According to SevenNet-l3i5 (machine-learned potential), Ge substituting for In (4-fold site) in MgLa2Zn4In3 (C222) (1 in 9) has a substitution energy of -0.01 eV.

According to hybrid DFT (HSE06), a hexagonal Ca2Zn2SiGe(11-20) slab (P-6m2) (6.3 Å film) has a work function of 4.13 eV.

At the DFT (r2SCAN) level, a neutral magnesium monovacancy (VMg) in trigonal Mg3Y3IrPt2 intermetallic (P31m) (27-atom cell) shows a mean outward shift of the defect site's first shell of neighbours of -0.006 Å and a largest shift of a host atom of 0.151 Å.

At the DFT (r2SCAN) level, a NiAs-type magnesium telluride(11-20) slab (12.5 Å film) shows a surface energy of 0.33 J/m2.

At the hybrid DFT (HSE06) level, a neutral Au interstitial in Sr2Pd3AuGa4 (P-4m2) (30-atom cell, from the pure elements) (remark: doubtful: it includes the strain energy of another functional's geometry) shows a formation energy of 0.87 eV.

According to DFT (PBEsol), tetragonal Al2PAs (I-42d) has a static dielectric constant of 11.0.

At the N12 level, a neutral copper monovacancy (VCu) (site 2 of 3) in tetragonal La4Cu3Bi8 intermetallic (P-4m2) (30-atom cell, from the pure elements) (remark: doubtful: it includes the strain energy of another functional's geometry) shows a formation energy of 0.42 eV.

At the DFT (LDA) level, a neutral Cs interstitial in Cs2TiSb2 (Ibam) (30-atom cell, from the pure elements) (remark: doubtful: it includes the strain energy of another functional's geometry) shows a formation energy of -0.36 eV.

At the DFT (r2SCAN) level, the (311) surface of Mn3Pt (Pm-3m) (4.3 Å film) shows a magnetic moment of 3.38 μB/atom.

According to HSEsol, a cubic tin cobalt germanide SnCoGe(110) slab (F-43m) (10.4 Å film) (remark: doubtful: it includes the strain energy of another functional's geometry) has a surface energy of 1.27 J/m2.

According to r²SCAN+rVV10, MnTiF6 (Fm-3m) (remark: doubtful) has a hole mass (harmonic mean over directions) of 1.498 m_e.

At the hybrid DFT (HSE06) level, the (10-10) face of hexagonal Ti2Al intermetallic (P6_3/mmc) (15.6 Å film) shows a density of states within about 0.2 eV of the Fermi level of 0.777 states/eV per atom.